Relaxed structures from a DFT study of Se on P's site at the In core of the 90° Shockley partial in InP (F-43m)

They can include metastable forms and reference structures, such as a clean host or a free molecule. Learned potentials proposed many of the starting structures, and made any amorphous part.

The defect in the dipole's cell (In288P287Se, charge +1), relaxed in r2SCAN:
576
Lattice="20.4103 -20.5032 0.021 22.9027 20.5032 -0.0398 0 0 16.707" pbc="T T T"
P 11.417 -10.668 0.022
P 21.14 -7.26 0.002
P 28.303 -7.262 0.001
In 8.951 -6.383 0.016
In 23.549 -6.395 0
In 30.703 -6.429 0.022
P 30.782 -3.863 0.008
P 37.691 -3.929 -0.002
P 8.854 -3.812 0.016
P 23.698 -3.834 -0.005
In 3.96 -2.976 0.007
In 18.943 -2.985 -0.004
P 19.37 -0.451 -0.008
In 1.102 0.431 0.001
In 8.038 0.499 0.032
P 36.875 2.937 -0.008
P 22.073 2.994 -0.011
In 17.378 3.901 -0.005
In 24.491 3.87 -0.014
P 17.438 6.443 0.004
P 24.599 6.425 -0.007
P 31.882 6.362 0.038
In 19.831 7.283 -0.005
In 27.02 7.269 -0.001
In 34.306 7.25 -0.007
P 12.647 9.792 -0.015
P 19.84 9.834 0.002
P 27.053 9.832 -0.007
In 15.042 10.627 0.031
In 22.235 10.695 -0.01
In 29.473 10.685 0.007
P 22.182 13.253 -0.016
P 29.439 13.251 -0.015
In 17.39 14.026 -0.005
In 24.586 14.106 -0.022
In 19.636 17.494 -0.032
P 3.533 -0.437 0.067
In 31.866 3.783 0.112
P 15.005 13.175 0.087
In 14.584 0.594 0.176
In 33.184 -3.086 0.288
P 33.932 -0.615 0.902
In 12.147 0.618 1.54
P 36.004 -0.628 1.741
In 12.681 -6.328 2.042
P 12.779 -3.739 1.967
P 30.053 -0.496 2.005
In 25.393 0.45 1.989
In 40.843 0.45 2.037
P 11.409 3.033 2.02
In 9.065 7.285 2.031
In 23.222 17.512 2.048
P 22.838 20.058 2.044
P 17.621 -17.505 2.088
In 20.03 -16.644 2.094
P 19.911 -14.091 2.092
P 27.078 -14.042 2.069
In 15.029 -13.267 2.098
In 22.315 -13.236 2.092
P 15.038 -10.687 2.094
P 22.286 -10.68 2.088
P 29.449 -10.678 2.076
In 31.859 -9.897 2.087
In 10.214 -9.769 2.116
In 17.465 -9.826 2.095
In 24.683 -9.815 2.089
P 31.844 -7.36 2.092
P 17.522 -7.258 2.1
P 24.721 -7.261 2.086
P 10.232 -7.179 2.105
In 19.949 -6.404 2.093
In 27.122 -6.419 2.085
P 27.229 -3.861 2.075
P 5.226 -3.812 2.105
P 20.105 -3.843 2.098
In 36.513 -3.141 2.101
In 22.529 -2.964 2.08
In 29.624 -3.037 2.093
In 7.646 -2.915 2.149
In 15.311 -2.929 2.062
P 15.907 -0.436 2.119
P 22.952 -0.424 2.057
In 4.77 0.438 2.139
In 18.287 0.431 2.106
P 4.385 2.982 2.072
P 18.507 2.986 2.083
P 25.71 2.997 2.061
In 35.542 3.722 2.079
In 28.164 3.828 2.071
In 6.736 3.923 2.051
In 13.78 3.946 2.051
In 20.901 3.859 2.082
P 35.507 6.319 2.068
P 21.004 6.414 2.084
P 28.242 6.395 2.081
P 13.836 6.475 2.082
In 30.676 7.24 2.131
In 16.244 7.263 2.094
In 23.405 7.284 2.083
P 16.243 9.807 2.115
P 23.436 9.843 2.081
P 30.705 9.823 2.096
In 18.634 10.663 2.092
In 25.846 10.7 2.081
P 18.584 13.215 2.093
P 25.812 13.263 2.071
In 20.969 14.087 2.075
In 28.226 14.128 2.079
P 20.836 16.643 2.056
In 34.225 -6.539 2.222
P 33.033 2.886 2.25
P 7.242 -0.372 2.257
P 34.165 -4.001 2.409
In 32.354 0.418 2.651
P 12.329 -0.441 3.897
In 28.833 0.431 4.037
In 37.081 0.428 3.99
In 11.631 -2.902 4.11
P 26.448 -0.436 4.128
P 39.561 -0.437 4.054
In 1.127 0.437 4.149
P 14.92 2.973 4.121
P 36.847 2.972 4.148
P 7.869 3.113 4.145
In 39.285 3.84 4.129
In 10.258 3.948 4.128
P 10.256 6.485 4.121
P 24.436 16.65 4.14
In 19.636 17.527 4.132
P 21.223 -17.516 4.18
In 23.62 -16.654 4.187
P 16.275 -14.104 4.18
P 23.504 -14.101 4.18
In 18.695 -13.245 4.179
In 25.895 -13.239 4.178
P 11.421 -10.68 4.195
P 18.678 -10.686 4.178
P 25.853 -10.69 4.176
In 28.251 -9.87 4.169
In 13.836 -9.777 4.175
In 21.091 -9.829 4.177
P 21.142 -7.27 4.175
P 28.249 -7.329 4.174
P 13.868 -7.191 4.162
In 30.661 -6.591 4.186
In 16.319 -6.369 4.184
In 23.546 -6.398 4.172
In 9.027 -6.245 4.198
P 30.642 -4.068 4.165
P 37.702 -3.903 4.203
P 16.44 -3.803 4.196
P 23.689 -3.843 4.167
P 9.06 -3.634 4.204
In 3.936 -2.99 4.185
In 18.91 -2.965 4.181
In 26.094 -2.982 4.161
P 3.534 -0.447 4.176
P 19.367 -0.433 4.232
In 14.732 0.402 4.209
In 21.798 0.441 4.174
P 22.088 2.992 4.164
P 29.357 2.951 4.182
In 17.312 3.834 4.163
In 24.506 3.86 4.153
P 17.407 6.391 4.18
P 24.615 6.423 4.163
P 31.878 6.353 4.243
In 34.309 7.235 4.163
In 12.653 7.294 4.171
In 19.803 7.252 4.172
In 27.034 7.283 4.165
P 12.64 9.83 4.174
P 19.826 9.807 4.176
P 27.078 9.852 4.164
In 15.05 10.616 4.211
In 22.221 10.679 4.17
In 29.5 10.731 4.175
P 22.173 13.236 4.162
P 29.507 13.314 4.159
In 17.393 14.045 4.187
In 24.574 14.094 4.157
In 31.849 3.774 4.332
P 15.025 13.154 4.264
In 8.363 0.602 4.392
In 32.927 -3.124 4.488
P 32.254 -0.634 5.127
In 10.843 0.594 5.669
P 30.175 -0.629 5.948
P 36.121 -0.501 6.136
In 40.813 0.434 6.144
In 29.585 -3.124 6.238
In 25.363 0.464 6.245
P 11.432 3.04 6.183
In 20.892 3.845 6.248
In 13.823 3.864 6.225
In 28.13 3.858 6.243
P 13.835 6.417 6.239
In 9.064 7.28 6.223
P 25.8 13.243 6.243
In 20.97 14.095 6.247
In 28.213 14.103 6.242
P 20.831 16.654 6.224
In 23.219 17.524 6.225
P 22.844 20.073 6.19
P 17.596 -17.516 6.261
In 20.012 -16.658 6.266
P 19.9 -14.101 6.27
P 27.08 -14.06 6.275
In 15.071 -13.224 6.269
In 22.307 -13.246 6.269
P 15.055 -10.658 6.259
P 22.277 -10.689 6.268
P 29.449 -10.678 6.261
In 31.853 -9.875 6.288
In 10.216 -9.77 6.282
In 17.481 -9.814 6.264
In 24.674 -9.823 6.26
P 17.534 -7.255 6.258
P 24.708 -7.27 6.263
P 31.844 -7.336 6.299
P 10.231 -7.181 6.28
In 19.958 -6.403 6.262
In 27.11 -6.447 6.264
In 12.672 -6.308 6.269
P 27.192 -3.893 6.261
P 5.198 -3.846 6.263
P 20.111 -3.848 6.257
P 12.745 -3.722 6.28
In 22.534 -2.972 6.258
In 36.506 -3.049 6.275
In 7.605 -2.92 6.27
In 15.253 -2.916 6.304
P 6.986 -0.431 6.309
P 22.957 -0.434 6.26
In 4.617 0.431 6.297
In 18.136 0.436 6.309
P 4.377 2.987 6.258
P 18.485 2.981 6.254
P 25.691 3.008 6.252
In 35.635 3.845 6.278
In 6.747 3.896 6.261
P 20.999 6.404 6.257
P 28.232 6.418 6.262
P 35.556 6.405 6.254
In 16.231 7.249 6.27
In 23.403 7.27 6.25
In 30.663 7.267 6.307
P 16.241 9.797 6.296
P 23.432 9.829 6.254
P 30.7 9.841 6.27
In 18.634 10.65 6.264
In 25.843 10.683 6.252
P 18.592 13.201 6.265
In 34.236 -6.529 6.367
P 15.675 -0.38 6.422
P 33.217 2.942 6.431
P 34.19 -3.985 6.485
In 33.843 0.466 6.823
P 10.563 -0.442 8.034
In 29.131 0.438 8.191
In 37.358 0.405 8.168
In 25.888 -13.193 8.345
P 25.872 -10.646 8.349
In 28.276 -9.815 8.345
P 13.898 -7.233 8.33
P 16.489 -3.843 8.348
P 23.698 -3.833 8.349
In 26.105 -2.957 8.342
In 11.268 -2.909 8.265
P 19.373 -0.452 8.345
P 39.744 -0.453 8.278
P 26.645 -0.429 8.259
In 21.775 0.445 8.329
P 36.875 2.937 8.345
P 7.93 2.987 8.323
P 22.073 2.993 8.341
P 29.391 2.98 8.31
P 15.005 3.112 8.335
In 10.292 3.897 8.283
In 17.382 3.906 8.348
In 24.49 3.869 8.339
In 39.288 3.853 8.324
P 10.254 6.442 8.303
P 24.599 6.423 8.346
In 12.655 7.253 8.326
In 19.834 7.286 8.348
In 34.306 7.251 8.346
P 12.648 9.793 8.339
P 27.052 9.829 8.347
In 22.236 10.695 8.343
P 29.438 13.246 8.338
P 22.181 13.252 8.337
In 17.39 14.027 8.349
In 24.584 14.104 8.331
P 24.45 16.661 8.314
In 19.637 17.494 8.321
P 21.211 -17.519 8.356
In 23.605 -16.652 8.359
P 16.279 -14.091 8.361
P 23.507 -14.094 8.356
In 18.698 -13.236 8.36
P 11.417 -10.668 8.376
P 18.676 -10.675 8.358
In 13.843 -9.804 8.353
In 21.09 -9.82 8.356
P 21.14 -7.26 8.356
P 28.304 -7.262 8.354
In 8.947 -6.371 8.369
In 16.338 -6.398 8.351
In 23.548 -6.394 8.353
In 30.703 -6.429 8.375
P 30.782 -3.863 8.362
P 37.692 -3.929 8.352
P 8.85 -3.814 8.367
In 3.956 -2.98 8.358
In 18.936 -2.985 8.351
P 3.52 -0.442 8.411
In 1.096 0.43 8.352
In 8.177 0.415 8.381
P 17.442 6.448 8.357
P 31.882 6.362 8.392
In 27.019 7.268 8.352
P 19.841 9.836 8.356
In 15.042 10.628 8.384
In 29.47 10.683 8.36
P 15.005 13.176 8.441
In 14.563 0.601 8.545
In 31.866 3.783 8.466
In 33.185 -3.086 8.641
P 33.933 -0.615 9.255
In 12.068 0.595 9.792
P 36.005 -0.628 10.095
P 12.756 -3.724 10.282
In 25.392 0.45 10.343
P 17.62 -17.506 10.442
In 20.028 -16.645 10.446
P 19.91 -14.092 10.446
P 27.078 -14.051 10.418
In 22.315 -13.236 10.443
P 15.038 -10.688 10.446
P 22.286 -10.68 10.441
P 29.448 -10.675 10.429
In 31.859 -9.896 10.44
In 17.465 -9.825 10.448
In 24.683 -9.814 10.44
P 31.844 -7.359 10.445
P 24.722 -7.26 10.439
In 19.948 -6.403 10.446
In 27.122 -6.419 10.438
In 12.673 -6.304 10.382
P 27.229 -3.861 10.429
P 20.104 -3.843 10.449
In 22.528 -2.964 10.433
In 29.625 -3.037 10.446
In 15.285 -2.928 10.411
P 30.052 -0.496 10.358
P 22.952 -0.424 10.411
In 40.843 0.45 10.392
P 4.383 2.982 10.422
P 11.423 3.032 10.373
P 18.511 2.985 10.434
P 25.709 2.996 10.415
In 35.542 3.722 10.433
In 28.164 3.827 10.425
In 6.741 3.909 10.374
In 13.784 3.946 10.397
In 20.903 3.858 10.435
P 35.507 6.319 10.422
P 21.005 6.414 10.438
P 28.242 6.395 10.434
P 13.84 6.477 10.434
In 9.06 7.29 10.378
In 16.246 7.266 10.445
In 23.405 7.283 10.437
P 23.435 9.842 10.435
P 30.705 9.822 10.449
In 18.635 10.664 10.446
In 25.845 10.698 10.434
P 18.584 13.216 10.447
P 25.808 13.26 10.424
In 20.969 14.087 10.429
In 28.223 14.124 10.428
P 20.835 16.643 10.411
In 23.221 17.512 10.402
P 22.837 20.058 10.398
In 15.029 -13.268 10.451
In 10.214 -9.766 10.468
P 17.521 -7.258 10.452
P 10.232 -7.178 10.454
P 5.216 -3.818 10.458
In 36.514 -3.141 10.455
In 7.636 -2.923 10.486
P 15.915 -0.441 10.465
In 4.756 0.437 10.473
In 18.289 0.429 10.458
In 30.675 7.24 10.485
P 16.244 9.81 10.468
In 34.225 -6.538 10.575
P 7.208 -0.384 10.584
P 33.033 2.886 10.603
P 34.166 -4 10.762
In 32.354 0.418 11.005
P 12.354 -0.447 12.176
In 37.081 0.428 12.345
In 11.629 -2.899 12.431
P 39.561 -0.437 12.409
In 28.832 0.431 12.391
P 21.221 -17.517 12.533
In 23.617 -16.653 12.533
P 16.275 -14.104 12.533
P 23.503 -14.101 12.532
In 18.695 -13.245 12.532
In 25.893 -13.237 12.52
P 11.421 -10.68 12.547
P 18.678 -10.686 12.531
P 25.852 -10.689 12.526
In 28.25 -9.868 12.523
In 13.836 -9.775 12.525
In 21.091 -9.829 12.529
P 21.143 -7.27 12.528
P 28.249 -7.327 12.528
P 13.867 -7.189 12.499
In 30.661 -6.591 12.54
In 16.318 -6.369 12.535
In 23.547 -6.399 12.525
In 9.027 -6.248 12.544
P 30.642 -4.067 12.519
P 16.439 -3.804 12.539
P 23.69 -3.843 12.519
P 9.06 -3.635 12.546
In 3.934 -2.991 12.536
In 18.908 -2.964 12.531
In 26.094 -2.982 12.514
P 3.531 -0.447 12.525
P 26.448 -0.436 12.482
In 1.124 0.437 12.504
In 14.737 0.413 12.539
In 21.799 0.441 12.529
P 14.928 2.979 12.468
P 22.088 2.992 12.518
P 29.357 2.951 12.536
P 36.847 2.972 12.502
P 7.867 3.135 12.492
In 17.32 3.837 12.513
In 39.285 3.84 12.483
In 24.506 3.861 12.507
In 10.263 3.967 12.459
P 17.408 6.393 12.532
P 24.615 6.423 12.517
P 10.256 6.498 12.472
In 34.309 7.235 12.517
In 12.658 7.296 12.52
In 19.804 7.254 12.525
In 27.034 7.283 12.519
P 12.641 9.832 12.527
P 19.827 9.808 12.529
P 27.078 9.852 12.517
In 22.222 10.679 12.523
In 29.5 10.731 12.527
P 22.173 13.237 12.516
P 29.506 13.314 12.511
In 17.393 14.045 12.541
In 24.573 14.094 12.51
P 24.435 16.65 12.496
In 19.636 17.527 12.486
P 37.702 -3.903 12.557
P 19.368 -0.432 12.586
P 31.878 6.354 12.596
In 15.051 10.617 12.564
P 15.026 13.155 12.617
In 8.269 0.615 12.7
In 31.849 3.774 12.686
In 32.928 -3.124 12.842
P 32.254 -0.634 13.481
In 10.806 0.672 13.8
P 30.176 -0.629 14.302
P 36.121 -0.501 14.49
In 40.814 0.435 14.5
P 11.434 3.04 14.526
P 22.846 20.074 14.547
P 17.597 -17.516 14.615
In 20.013 -16.658 14.62
P 19.9 -14.101 14.623
P 27.075 -14.043 14.626
In 15.071 -13.223 14.622
In 22.307 -13.246 14.621
P 15.055 -10.656 14.61
P 22.277 -10.689 14.621
P 29.45 -10.675 14.615
In 31.854 -9.874 14.642
In 10.217 -9.773 14.634
In 17.481 -9.815 14.617
In 24.674 -9.823 14.613
P 17.534 -7.255 14.61
P 24.707 -7.271 14.616
P 10.232 -7.182 14.63
In 19.958 -6.403 14.615
In 27.11 -6.447 14.618
In 12.679 -6.325 14.611
P 27.192 -3.894 14.614
P 5.204 -3.842 14.618
P 20.112 -3.848 14.607
P 12.76 -3.729 14.602
In 29.585 -3.124 14.592
In 22.535 -2.973 14.61
In 36.505 -3.048 14.629
In 7.615 -2.935 14.608
P 22.958 -0.435 14.615
In 4.602 0.433 14.645
In 25.364 0.464 14.599
P 4.371 2.989 14.61
P 18.484 2.981 14.609
P 25.691 3.008 14.607
In 20.893 3.845 14.603
In 35.636 3.845 14.632
In 6.729 3.92 14.597
In 13.831 3.863 14.569
In 28.13 3.858 14.598
P 13.833 6.415 14.591
P 20.999 6.405 14.611
P 28.232 6.418 14.615
P 35.556 6.406 14.607
In 16.231 7.248 14.622
In 9.064 7.284 14.577
In 23.403 7.271 14.604
P 16.24 9.795 14.65
P 23.433 9.831 14.608
P 30.7 9.842 14.623
In 18.633 10.649 14.618
In 25.844 10.684 14.605
P 18.592 13.2 14.619
P 25.802 13.246 14.596
In 20.97 14.095 14.601
In 28.215 14.104 14.592
P 20.832 16.654 14.578
In 23.219 17.524 14.58
P 31.844 -7.335 14.652
In 34.236 -6.529 14.721
In 15.273 -2.919 14.653
P 6.984 -0.438 14.657
In 18.138 0.437 14.661
In 30.663 7.267 14.66
P 34.19 -3.985 14.839
P 15.671 -0.381 14.76
P 33.217 2.942 14.785
In 33.843 0.466 15.176
Se 10.55 -0.465 16.355
In 29.132 0.438 16.544
In 37.358 0.405 16.522
In 11.314 -3.09 16.634
P 39.743 -0.453 16.632
P 26.646 -0.429 16.613
In 10.299 3.898 16.627
P 21.213 -17.518 16.71
In 23.606 -16.65 16.717
P 16.279 -14.09 16.715
P 23.507 -14.093 16.711
In 18.699 -13.236 16.714
In 25.885 -13.189 16.702
P 18.676 -10.675 16.711
P 25.871 -10.643 16.704
In 13.845 -9.807 16.706
In 21.09 -9.821 16.71
In 28.276 -9.815 16.7
P 13.899 -7.234 16.683
In 16.342 -6.402 16.705
P 16.496 -3.846 16.7
In 26.105 -2.957 16.696
In 21.775 0.446 16.683
P 7.917 3.043 16.674
P 29.391 2.98 16.664
P 14.994 3.109 16.69
In 39.289 3.854 16.678
P 10.255 6.44 16.655
In 12.657 7.252 16.679
P 24.454 16.663 16.667
